Computed values

r²SCAN run on filled skutterudite PrOs₄As₁₂ (remark: 4f moments left out) finished: net magnetization = 0.00 μB per atom
r²SCAN run on LiCuZnAl (F4̄3m) finished: net magnetization = 0.00 μB per atom
r²SCAN+rVV10 run on ZrSn(BO₃)₂ (R3̄) finished: net magnetization = 0.00 μB per atom
r²SCAN+U run on Mn₃Nb₈O₁₆ (Pmna) (remark: the magnetic order is undecided) finished: net magnetization = 0.53 μB per atom